First-principles data

According to r2SCAN+rVV10, polar orthorhombic ZrO2 (space group 29) with a cation-site Ce fraction of 6.25% ((001) film biaxially strained by -3%, one Zr30Ce2O64 SQS, P reversal in 32 f.u., lowest path found, path unconstrained) (remark: not checked against measurements; the path passes a structure below both polar states) has a switching barrier of 27.7 meV per formula unit.
According to r²SCAN, cubic elemental rhodium (Rh) (Fm-3m) (compression ∥ [111], all other σ_ij = 0) (remark: run without spin, though a magnetic state lies lower at the highest stress; past the first instability in r2SCAN) has a true compressive stress (at 12% compressive strain) of 68.6 GPa, a true compressive stress (at 14% compressive strain) of 75.7 GPa, a true compressive stress (at 15% compressive strain) of 76.1 GPa, a true compressive stress (at 15.5% compressive strain) of 75.9 GPa, a true compressive stress (at 16% compressive strain) of 75.1 GPa and a true compressive stress (at 16.5% compressive strain) of 73.4 GPa.
According to r²SCAN, missing O atom with H added, near the boundary of amorphous Al2O3 on amorphous SiO2 (in the amorphous Al2O3, 0.6 Å away from interface 1) (remark: one site in one model; the glass itself may hold the carrier; the passivant doesn't stay bonded at the defect; includes a wider rearrangement of the stack; an unsure charge correction; its depth differs with its charge; the same calculation in HSE06 missed its lab check) has a transition level above valence band of amorphous Al2O3 (+3/+1) of 0.58 eV.
According to ωB97M-V//ωB97X-D3(BJ), gaseous Os(OH)2⁻ (anion of: dihydroxoosmium) has a ground-state spin multiplicity of 4.
According to rev-vdW-DF2 on r2SCAN+rVV10 geometries, one HF molecule in methyl-terminated OSG (SiCOH) with Me/Si = 1.0 (Si22C22O33H66 cell) (remark: not checked against measurements; the glass is a bond-switching model; in some cells a lower path may be missing, or one of the path's saddles is unconfirmed, so the barrier may be too low, or the top is approximate, as no saddle converged) has a barrier to permeation (highest point of the easiest path through the glass, relative to the free gas, median over 5 cells) of -0.06 eV and a barrier to diffusion (highest point of the easiest path through the glass, relative to the lowest site, median over 5 cells) of 0.45 eV.
At the LAK on r2SCAN geometries level, a Ga atom (with a share of the trapped electrons; neighbours O at 1.81, 1.85 and 1.93 Å; nearest metal In at 2.67 Å; 1.91 Å from the defect) at an O vacancy (charge 0; the missing O was bonded to 3 In and 1 Ga; nearest metals In at 1.8 Å, Ga at 1.9 Å, In at 2.6 Å, In at 3.4 Å and In at 3.6 Å) in non-crystalline In–Ga–Zn oxide with [In]:[Ga]:[Zn] = 2:1:1 (remark: such values missed their lab check; a learned potential made the glass) shows a quadrupole coupling C_Q of ⁷¹Ga of 15.8 MHz and a field-gradient asymmetry η of 0.69.
At the transition-state theory on r2SCAN+rVV10 (no better than guessing on published processes) level, the initial uptake of methoxo(methyl)bis(methylcyclopentadienyl)hafnium with no inhibitor on adsorbate-free Cu(111) paired with beta-Si3N4(0001) having 6.0 OH and 6.0 NH per square nanometre (precursor partial pressure 10 Pa) (remark: this method missed its lab check on sticking probabilities; first steps on ideal surfaces, not a film's selectivity; the limits are for a further step that takes 1 s or no time; the slab has a lower form; this approach missed its lab check on selectivity; uptake on Cu(111) may be too high; uptake on hydroxylated Si3N4 may be too low) shows a lower limit of log10 of the uptake rate on Cu(111) over that on hydroxylated Si3N4 (150 °C) of -2.0, a lower limit of log10 of the uptake rate on Cu(111) over that on hydroxylated Si3N4 (250 °C) of -2.3, a lower limit of log10 of the uptake rate on Cu(111) over that on hydroxylated Si3N4 (350 °C) of -2.2, a upper limit of log10 of the uptake rate on Cu(111) over that on hydroxylated Si3N4 (150 °C) of 3.1, a upper limit of log10 of the uptake rate on Cu(111) over that on hydroxylated Si3N4 (250 °C) of 2.8 and a upper limit of log10 of the uptake rate on Cu(111) over that on hydroxylated Si3N4 (350 °C) of 2.1.
According to HSE06 on r2SCAN geometries, an O atom (bonded to 2 In and 1 Zn; to 2 In and 2 Zn without the defect; 2.81 Å from the defect) at an O vacancy (charge +2; the missing O was bonded to 1 In, 1 Ga and 2 Zn; nearest metals Zn at 2.4 Å, In at 2.4 Å, Zn at 2.6 Å, Ga at 2.8 Å and Ga at 3.6 Å) in non-crystalline In–Ga–Zn oxide with [In]:[Ga]:[Zn] = 1:1:2 (remark: such values missed their lab check; a learned potential made the glass; includes a lasting rearrangement of the glass) has a quadrupole coupling C_Q of ¹⁷O of 5.00 MHz.
According to r²SCAN, a Zn atom (neighbours O at 1.82 and 1.97 Å; nearest metal Ga at 2.58 Å; 1.52 Å from the defect) with the most spin in its sphere at an O vacancy (charge +1; the missing O was bonded to 1 Ga and 2 Zn; nearest metals Zn at 1.5 Å, Ga at 2.0 Å, Zn at 2.8 Å, Ga at 3.0 Å and Zn at 3.1 Å) in amorphous oxide of Ga and Zn in the atomic ratio 2:1 (remark: not checked against measurements; a learned potential made the glass; the isotropic part lacks core polarization; this form is never the stable one in HSE06) has an isotropic ⁶⁷Zn hyperfine coupling of 381 MHz, a principal ⁶⁷Zn hyperfine value (smallest in size) of 366 MHz, a principal ⁶⁷Zn hyperfine value (middle in size) of 375 MHz and a principal ⁶⁷Zn hyperfine value (largest in size) of 404 MHz.
According to r²SCAN, the Nb vacancy on Al-terminated D022 Al3Nb(110) (ideal cut, lowest-energy termination) (remark: not checked against measurements; a lower path may exist; may include the magnetism of the slab's underside; uses lower magnetic states in which it wasn't relaxed) has a magnitude of the saddle's imaginary frequency (along [-110]) of 2.1 THz.
At the PBE0-D3(BJ)//ωB97X-D3(BJ) level, the gas-phase dissociative ionization e⁻ + Ta(NtBu)Br3 → TaBr3 + NtBu⁺ (rearranged) + 2 e⁻ (remark: not checked against measurements; a ground state's spin is unsure) shows a thermochemical threshold energy at 0 K of 12.18 eV.
According to RPBE-D3(0) on r2SCAN+rVV10 geometries, a single Kr atom interacting with a perfect free-standing graphene monolayer (remark: r2SCAN+rVV10 missed its lab check on the few such cases measured; bonds of the sheet break open; partly strain, at r2SCAN+rVV10's lattice constant) has an energy relative to the free gas (at the transition state for passing through) of 18.44 eV and a barrier to pass through the sheet from its physisorption well of 18.55 eV.
According to LAK ΔSCF on r2SCAN geometries, a Zn atom (with a share of the trapped electrons; neighbours O at 1.98, 2.04 and 2.04 Å; nearest metal Zn at 2.49 Å; 1.51 Å from the defect) at an O vacancy (charge 0; the missing O was bonded to 4 Zn; nearest metals Zn at 1.5 Å, Zn at 1.5 Å, Zn at 1.8 Å, Ga at 2.9 Å and Zn at 3.0 Å) in amorphous oxide of Ga and Zn in the atomic ratio 1:2 (remark: not checked against measurements; a learned potential made the glass) has a core-level Zn 2p binding-energy shift (relative to its element's mean in the defect-free film) of -0.27 eV.
According to transition-state theory on ωB97M-V//r2SCAN+rVV10, the reaction O-H* + Ru(EtCp)(dmpd) → O-Ru(EtCp)* + Hdmpd (Ru(EtCp)(dmpd) = (2,4-dimethylpentadienyl)(ethylcyclopentadienyl)ruthenium) at a full inhibitor layer of butylphosphonic acid (bound by BuPO3H2 + OH* → PC4H10O3* + H2O; 0.7 per nm²) on model SiOCH: methylated a-SiO2, 2.8 Si-CH3 nm⁻², 1.4 OH nm⁻² (1.45 nm² surface unit cell, gas-phase pressure of 10 Pa) (remark: not checked against measurements; from a constrained structure, not a true saddle; one patch of a glass that a learned potential made; the slab may have a lower form; the top may be a constrained point on the way into the layer; with estimated vibrations) has a log10 of the net rate per site in s⁻¹, ignoring competing reactions (150 °C) of -17.3, a log10 of the net rate per site in s⁻¹, ignoring competing reactions (250 °C) of -14.2 and a log10 of the net rate per site in s⁻¹, ignoring competing reactions (350 °C) of -12.1.
According to LAK ΔSCF on r2SCAN geometries, an O atom (neighbours Ga at 1.81 Å (which has 4 O), In at 2.12 Å (6 O), In at 2.15 Å (6 O); 1.58 Å from the defect) at an O vacancy (charge +2; the missing O was bonded to 3 In and 1 Ga; nearest metals In at 2.0 Å, Ga at 2.2 Å, In at 2.4 Å, In at 2.8 Å and Zn at 3.5 Å) in amorphous InGaZnO4 of low density (4.75 g/cm³) (remark: not checked against measurements; a learned potential made the glass; without the cell's charged background, about 0.2 eV higher per unit of positive charge) has a core-level O 1s binding-energy shift (relative to its element's mean in the defect-free film) of -0.26 eV.
According to B3LYP-D4/C-PCM, the third transition state in the aqueous cleavage of the Si-Cl bond of SiCl3-Cl by water (3 further explicit waters, in pure water, associative path; at this point: Si-Cl breaks) has a Si-Cl distance (bond to the leaving group) of 2.499 Å and a magnitude of the imaginary frequency of 50 cm-1.
At the r²SCAN level, a substitutional Sn impurity in α-wolfram (remark: the same calculation in PBEsol missed its lab check) shows an isotropic principal value of the elastic dipole (positive if it expands the crystal) of 7.2 eV.
At the r2SCAN-D4//ωB97X-D3(BJ) level, the gas-phase ion-pair formation e⁻ + GaCl(NMe2)2 → GaCl(NMe2)⁻ + NMe2⁺ + e⁻ (remark: not checked against measurements; a ground state's spin is unsure; the ion is taken intact, though it has a lower isomer) shows a thermochemical threshold energy at 0 K of 9.16 eV.
At the detailed balance with unit sticking on rev-vdW-DF2 level, CH3CHNCH3 adsorbed on Ni/Si-terminated NiSi(111) (remark: this method missed its lab check on binding energies) shows a log10 of the desorption rate constant in s⁻¹ (200 °C) of -4.3, a log10 of the desorption rate constant in s⁻¹ (300 °C) of -0.3 and a log10 of the desorption rate constant in s⁻¹ (400 °C) of 2.4.
According to r2SCAN-D4//ωB97X-D3(BJ), the gas-phase dissociative electron attachment e⁻ + Ta(vinyl)Cl4 → Ta(vinyl)Cl3 + Cl⁻ (remark: not checked against measurements) has a thermochemical threshold energy at 0 K of 0.25 eV.
According to PBEsol on r2SCAN geometries, N-site S at an IDB* on the (10-10) plane in hexagonal indium mononitride (InN) (P6_3mc) (in the q = +1 charge state) (remark: not checked against measurements) has a segregation energy (on the site nearest the fault plane, negative if bound) of -0.026 eV and a segregation energy (on the lowest site near the fault, negative if bound) of -0.043 eV.
At the RPBE//rev-vdW-DF2 level, the reaction Ir(C2H4)2Cp(g) + 23/2 H2(g) → Ir(s) + 9 CH4(g) (remark: this method missed its lab check, putting depositions too far uphill) shows an electronic reaction energy of -11.69 eV, a reaction free energy with each gas at 1 bar (200 °C) of -8.41 eV, a reaction free energy with each gas at 1 bar (300 °C) of -8.08 eV and a reaction free energy with each gas at 1 bar (400 °C) of -7.71 eV.
At the r2SCAN + a Boltzmann size-effect model level, orthorhombic Nb2B3 (Cmcm) ((011) surface orientation, [100] transport direction, no grain boundaries, purely diffuse surface scattering) (remark: not checked against measurements; its bulk resistivity comes from a calculation that missed its lab check) shows a thin-film resistivity at 295 K (5 nm thick) of 27.1 μΩ cm, a thin-film resistivity at 295 K (10 nm thick) of 19.5 μΩ cm and a thin-film resistivity at 295 K (20 nm thick) of 15.4 μΩ cm.
According to ωB97M-V//ωB97X-D3(BJ), the gas-phase dissociation TaO2Br → TaOBr + O (remark: not checked against measurements; a ground state's spin is unsure) has a bond dissociation energy at 0 K of 6.91 eV.
According to r2SCAN with semicore states, an O atom (bonded to 1 In, 2 Ga and 1 Zn at 1.89 to 2.14 Å) in non-crystalline In–Ga–Zn oxide with [In]:[Ga]:[Zn] = 3:1:2 (quenched, defect-free, sample ID 6) (remark: such values missed their lab check; a learned potential made the glass) has a quadrupole coupling C_Q of ¹⁷O of -2.10 MHz.
At the r2SCAN-D4//ωB97X-D3(BJ) level, the gas-phase dissociative ionization e⁻ + In(OMe)3 → In(OMe)2 + OCH3⁺ (rearranged) + 2 e⁻ (remark: not checked against measurements) shows a thermochemical threshold energy at 0 K of 9.94 eV.
According to r2SCAN+rVV10, an unsupported 5-cation-layer (111) slab cleaved from ferroelectric o-ZrO2 (Pca21) (polar axis ∥ c, double-sided H2O adsorption at 2 per 46 Å² per face) (remark: not checked against measurements; it may have no barrier to the lower form; only metastable) has a mean bond length in cation layer 1 (counted from the polarization's positive face) of 2.118 Å, a mean bond length in cation layer 2 (counted from the polarization's positive face) of 2.128 Å, a mean bond length in cation layer 3 (counted from the polarization's positive face) of 2.134 Å, a mean bond length in cation layer 4 (counted from the polarization's positive face) of 2.135 Å and a mean bond length in cation layer 5 (counted from the polarization's positive face) of 2.134 Å.
At the r²SCAN level, tetragonal indium metal (In) (I4/mmm) (body-centred tetragonal structure, in tension along [001], other stresses relaxed) (remark: in r2SCAN the structure is unstable, or nearly so, even before it's strained) shows a transverse strain (along [100], at 30% tensile strain) of -6.4 %, a transverse strain (along [100], at 32.5% tensile strain) of -6.5 %, a transverse strain (along [100], at 35% tensile strain) of -6.7 %, a transverse strain (along [100], at 37.5% tensile strain) of -6.8 %, a transverse strain (along [100], at 40% tensile strain) of -6.9 % and a transverse strain (along [100], at 42.5% tensile strain) of -7.0 %.
According to r2SCAN-D4/SMD//B3LYP-D4 with 12 explicit outer waters, the aqueous equilibrium [B(OH)3] + C3H4O4 ⇌ [B(C3H3O4)(OH)2(H2O)] (ligand, in any protonation state: malonate) (remark: not checked against measurements, and ωB97M-V/SMD's mean absolute error on binding constants is 1.8 log units) has a log10 of the equilibrium constant at 25 °C of -3.5.
At the scalar-relativistic ωB97M-V level, an isolated pair of neutral Mn and Tl atoms (lowest electronic state found, relative to the separate atoms) (remark: not checked against measurements) shows an interaction energy (0.3 Å apart) of 11107.4 eV, an interaction energy (0.35 Å apart) of 7346.6 eV, an interaction energy (0.4 Å apart) of 5002.2 eV, an interaction energy (0.45 Å apart) of 3530.1 eV, an interaction energy (0.5 Å apart) of 2560.5 eV and an interaction energy (0.6 Å apart) of 1392.5 eV.
According to RPBE, an ordered substitutional alloy with P occupying 1/8 of the N sites in aluminium nitride (AlN) (P6_3mc) (wurtzite-type, uncharged Al8N7P cell in space group P3m1, [0001] tensile loading with all other stresses relaxed to zero) has a true tensile stress (at 1% tensile strain) of 2.72 GPa, a true tensile stress (at 2.5% tensile strain) of 6.84 GPa, a true tensile stress (at 5% tensile strain) of 13.5 GPa, a true tensile stress (at 7.5% tensile strain) of 19.5 GPa, a true tensile stress (at 8.8% tensile strain) of 22.0 GPa and a true tensile stress (at 10% tensile strain) of 24.1 GPa.
According to harmonic transition-state theory on optB88-vdW//rev-vdW-DF2, the dissociation of adsorbed CH3N into adsorbed CH3 and adsorbed N on the N-terminated (10-11) surface of ε-TaN (remark: the same calculation in rev-vdW-DF2 missed its lab check on barriers) has a log10 of the forward rate constant in s⁻¹ (200 °C) of -2.1, a log10 of the forward rate constant in s⁻¹ (300 °C) of 0.6, a log10 of the forward rate constant in s⁻¹ (400 °C) of 2.5 and a log10 of the backward rate constant in s⁻¹ (300 °C, per site at unit coverages) of -3.6.